{"compound": "rutile SnO2", "space_group": "P42/mnm", "system": "vacancy of Sn, net spin 0 μB at charge 0 and 1 μB at charge -1, in a metastable form at charge 0", "method": "DD-r2SCAN", "remark": "the same atoms are lower as another defect; a lower electronic state was found; one vibration describes it poorly; from an extrapolated curve; such values missed their lab check", "dimensionless Huang–Rhys coupling constant S for the defect relaxing in charge state -1 from its charge 0 geometry": 120}
{"compound": "α-quartz SiO2", "space_group": "P3221", "system": "C on O's site next to interstitial Li, net spin 1 μB at charge +2 and 2 μB at charge +1, in a metastable form at charge +2", "method": "HSE06", "remark": "one charge is never the lowest (negative U); it has rearranged away from the named sites; the pair isn't bound at some charges; one vibration describes it poorly; such values missed their lab check", "dimensionless Huang–Rhys coupling constant S for the defect relaxing in charge state +2 from its charge +1 geometry": 48, "ħΩ (charge +2, +2/+1 configuration coordinate) [meV]": 27, "dimensionless Huang–Rhys coupling constant S for the defect relaxing in charge state +1 from its charge +2 geometry": 28, "ħΩ (charge +1, +2/+1 configuration coordinate) [meV]": 30, "PL band width W(0 K) for electron capture by the +2 state [eV]": 0.53}
{"compound": "HfZrO4", "space_group": "#7", "system": "pair made of W on the Hf site and an interstitial H atom, net magnetization 2 μB (q = +1), 1 μB (q = 0), metastable geometry for q = +1", "method": "r2SCAN", "remark": "a lower electronic state was found; one vibration describes it poorly; from an extrapolated curve; such values missed their lab check", "dimensionless Huang–Rhys coupling constant S for the defect relaxing in charge state 0 from its charge +1 geometry": 28}
{"compound": "monoclinic HfO2", "space_group": "P21/c", "system": "Si on Hf's site next to a vacancy of O, on the O site with 3 Hf neighbours at a mean 2.08 Å, net spin 0 μB at charge 0 and 1 μB at charge -1", "method": "r2SCAN", "remark": "one vibration describes it poorly; such values missed their lab check", "dimensionless Huang–Rhys coupling constant S for the defect relaxing in charge state 0 from its charge -1 geometry": 20, "ħΩ (charge 0, 0/-1 configuration coordinate) [meV]": 47, "ħΩ (charge -1, 0/-1 configuration coordinate) [meV]": 25}
{"compound": "wurtzite GaN", "space_group": "P63mc", "system": "Sn on Ga's site next to interstitial H, net spin 0 μB at charge +2 and 1 μB at charge +1, in a metastable form at charge +2", "method": "r2SCAN", "remark": "one charge is never the lowest (negative U); the pair isn't bound at some charges; one vibration describes it poorly; such values missed their lab check", "dimensionless Huang–Rhys coupling constant S for the defect relaxing in charge state +2 from its charge +1 geometry": 30, "ħΩ (charge +2, +2/+1 configuration coordinate) [meV]": 41, "ħΩ (charge +1, +2/+1 configuration coordinate) [meV]": 49}
{"compound": "cubic Sc2O3", "system": "N on the O site, spin-polarized, total moment 0 μB at charge state +1 and 1 μB at charge state 0", "method": "HSE06", "remark": "a lower electronic state was found; one vibration describes it poorly; such values missed their lab check", "dimensionless Huang–Rhys coupling constant S for the defect relaxing in charge state +1 from its charge 0 geometry": 28, "ħΩ (charge +1, +1/0 configuration coordinate) [meV]": 79, "dimensionless Huang–Rhys coupling constant S for the defect relaxing in charge state 0 from its charge +1 geometry": 79, "ħΩ (charge 0, +1/0 configuration coordinate) [meV]": 46}
{"compound": "hexagonal BN", "system": "B monovacancy, net magnetization 1 μB (q = -2), 0 μB (q = -3), metastable geometry for q = -2", "method": "DD-r2SCAN", "remark": "an unsure charge correction; one vibration describes it poorly; such values missed their lab check", "dimensionless Huang–Rhys coupling constant S for the defect relaxing in charge state -2 from its charge -3 geometry": 47, "ħΩ (charge -2, -2/-3 configuration coordinate) [meV]": 32, "dimensionless Huang–Rhys coupling constant S for the defect relaxing in charge state -3 from its charge -2 geometry": 8.0, "ħΩ (charge -3, -2/-3 configuration coordinate) [meV]": 72, "PL band width W(0 K) for electron capture by the -2 state [eV]": 0.37}
{"compound": "c-In2O3", "system": "interstitial N atom, spin-polarized, total moment 1 μB at charge state +2 and 2 μB at charge state +1", "method": "r2SCAN", "remark": "one vibration describes it poorly; from an extrapolated curve; such values missed their lab check", "dimensionless Huang–Rhys coupling constant S for the defect relaxing in charge state +2 from its charge +1 geometry": 36, "dimensionless Huang–Rhys coupling constant S for the defect relaxing in charge state +1 from its charge +2 geometry": 58}
{"compound": "4H-SiC", "system": "pair made of Mg on the Si site and a Si antisite on the C site, on the quasi-cubic site of C and the quasi-cubic site of Si, net spin 1 μB at charge +3 and 2 μB at charge +2", "method": "DD-r2SCAN", "remark": "it has rearranged away from the named sites; one charge is never the lowest (negative U); one vibration describes it poorly; such values missed their lab check", "dimensionless Huang–Rhys coupling constant S for the defect relaxing in charge state +3 from its charge +2 geometry": 20, "ħΩ (charge +3, +3/+2 configuration coordinate) [meV]": 21, "dimensionless Huang–Rhys coupling constant S for the defect relaxing in charge state +2 from its charge +3 geometry": 28, "ħΩ (charge +2, +3/+2 configuration coordinate) [meV]": 24, "PL band width W(0 K) for electron capture by the +3 state [eV]": 0.29, "free-to-bound emission linewidth at 0 K (hole capture in charge state +2) [eV]": 0.27}
{"compound": "hexagonal La2O3", "space_group": "#164", "system": "vanadium on the La site, spin-polarized, total moment 2 μB at charge state 0 and 3 μB at charge state -1", "method": "HISS", "remark": "one vibration describes it poorly; from an extrapolated curve; such values missed their lab check", "dimensionless Huang–Rhys coupling constant S for the defect relaxing in charge state -1 from its charge 0 geometry": 83}
{"compound": "C-type Y2O3", "system": "Zn on the Y site, Y site with 6 O ligands, mean bond length 2.28 Å, net spin moment 0 μB when the charge is -1 and 1 μB when it is -2", "method": "HSE06", "remark": "it has rearranged away from the named sites; one charge is never the lowest (negative U); one vibration describes it poorly; from an extrapolated curve; such values missed their lab check", "dimensionless Huang–Rhys coupling constant S for the defect relaxing in charge state -2 from its charge -1 geometry": 66}
{"compound": "β-Si3N4", "space_group": "P63/m", "system": "Hf on Si's site next to a vacancy of N, on the N site with 3 Si neighbours at a mean 1.73 Å, net spin 0 μB at charge +3 and 1 μB at charge +2, in a metastable form at charge +2", "method": "DD-r2SCAN", "remark": "one charge is never the lowest (negative U); one vibration describes it poorly; such values missed their lab check", "dimensionless Huang–Rhys coupling constant S for the defect relaxing in charge state +3 from its charge +2 geometry": 48, "ħΩ (charge +3, +3/+2 configuration coordinate) [meV]": 28, "dimensionless Huang–Rhys coupling constant S for the defect relaxing in charge state +2 from its charge +3 geometry": 39, "ħΩ (charge +2, +3/+2 configuration coordinate) [meV]": 42, "PL band width W(0 K) for electron capture by the +3 state [eV]": 0.50}
{"compound": "α-quartz GeO2", "space_group": "P3121", "system": "Mg on Ge's site, net spin 0 μB at charge 0 and 1 μB at charge -1, in a metastable form at charge 0", "method": "DD-r2SCAN", "remark": "it has rearranged away from the named sites; a lower electronic state was found; one vibration describes it poorly; such values missed their lab check", "dimensionless Huang–Rhys coupling constant S for the defect relaxing in charge state 0 from its charge -1 geometry": 65, "ħΩ (charge 0, 0/-1 configuration coordinate) [meV]": 45, "ħΩ (charge -1, 0/-1 configuration coordinate) [meV]": 17}
{"compound": "α-Al2O3", "space_group": "R-3c", "system": "Zn on Al's site next to interstitial H, net spin 0 μB at charge 0 and 1 μB at charge -1, in a metastable form at charge -1", "method": "r2SCAN", "remark": "one charge is never the lowest (negative U); one vibration describes it poorly; such values missed their lab check", "dimensionless Huang–Rhys coupling constant S for the defect relaxing in charge state 0 from its charge -1 geometry": 39, "ħΩ (charge 0, 0/-1 configuration coordinate) [meV]": 111, "ħΩ (charge -1, 0/-1 configuration coordinate) [meV]": 59, "free-to-bound emission linewidth at 0 K (hole capture in charge state -1) [eV]": 0.64}
{"compound": "anatase TiO2", "space_group": "I41/amd", "system": "N on O's site, net spin 1 μB at charge +4 and 2 μB at charge +3, in a metastable form at charge +4", "method": "HISS", "remark": "it has rearranged away from the named sites; one charge is never the lowest (negative U); one vibration describes it poorly; from an extrapolated curve; such values missed their lab check", "dimensionless Huang–Rhys coupling constant S for the defect relaxing in charge state +3 from its charge +4 geometry": 110}
{"compound": "wurtzite BeO", "system": "O monovacancy, net magnetization 1 μB (q = -3), 0 μB (q = -4), metastable geometry for q = -3", "method": "HSE06", "remark": "one charge is never the lowest (negative U); the same atoms are lower as another defect; an unsure charge correction; one vibration describes it poorly; such values missed their lab check", "dimensionless Huang–Rhys coupling constant S for the defect relaxing in charge state -3 from its charge -4 geometry": 23, "ħΩ (charge -3, -3/-4 configuration coordinate) [meV]": 75, "dimensionless Huang–Rhys coupling constant S for the defect relaxing in charge state -4 from its charge -3 geometry": 19, "ħΩ (charge -4, -3/-4 configuration coordinate) [meV]": 61}
{"compound": "GaAs", "system": "interstitial Rh atom, spin-polarized, total moment 1 μB at charge state 0 and 0 μB at charge state -1", "method": "HSE06", "remark": "one vibration describes it poorly; such values missed their lab check", "dimensionless Huang–Rhys coupling constant S for the defect relaxing in charge state 0 from its charge -1 geometry": 42, "ħΩ (charge 0, 0/-1 configuration coordinate) [meV]": 9, "dimensionless Huang–Rhys coupling constant S for the defect relaxing in charge state -1 from its charge 0 geometry": 53, "ħΩ (charge -1, 0/-1 configuration coordinate) [meV]": 9}
{"compound": "ZnSe", "system": "Se monovacancy, spin-polarized, total moment 1 μB at charge state +1 and 0 μB at charge state 0", "method": "r2SCAN", "remark": "one charge is never the lowest (negative U); one vibration describes it poorly; from an extrapolated curve; such values missed their lab check", "dimensionless Huang–Rhys coupling constant S for the defect relaxing in charge state +1 from its charge 0 geometry": 150}
{"compound": "2H-WS2", "space_group": "P63/mmc", "system": "interstitial H, net spin 0 μB at charge +1 and 1 μB at charge 0, in a metastable form at charge +1", "method": "HISS", "remark": "one vibration describes it poorly; such values missed their lab check", "dimensionless Huang–Rhys coupling constant S for the defect relaxing in charge state +1 from its charge 0 geometry": 13, "ħΩ (charge +1, +1/0 configuration coordinate) [meV]": 62, "ħΩ (charge 0, +1/0 configuration coordinate) [meV]": 60}
{"compound": "monoclinic InGaZnO4", "space_group": "#10", "system": "pair made of an In monovacancy and an interstitial H atom, with an ordered cation distribution, In sublattice site surrounded by 6 O at 2.19 Å on average, net spin moment 2 μB when the charge is +2 and 1 μB when it is +1", "method": "HSE06", "remark": "the same atoms are lower as another defect; one vibration describes it poorly; from an extrapolated curve; such values missed their lab check", "dimensionless Huang–Rhys coupling constant S for the defect relaxing in charge state +2 from its charge +1 geometry": 84}